Simulation summary

formula	symmetry	system	theory	remark	isotropic ²⁷Al HFCC [MHz]	²⁷Al dipolar hyperfine coupling b (A∥ = a_iso + 2b) [MHz]
alpha-alumina	R-3c	defect pair of magnesium incorporated on the aluminum sublattice and yttrium incorporated on the aluminum sublattice, charge 0, spin 1/2, about C1 symmetry, nucleus: Al with 6 O at 1.85 to 1.98 Å, 1.87 Å from the atom with the most spin	DD-PBE0 on HSE06 geometries	the isotropic part lacks core polarization	-16.8	0.87
wurtzite AlN	P63mc	Mn on Al's site, charge +2, spin 1, about C3v symmetry, nucleus: Al with 4 N at 1.86 to 2.00 Å, 3.1 Å from the atom with the most spin, mean of 3 alike	PBEsol on HSE06 geometries	the isotropic part lacks core polarization	7.66	1.30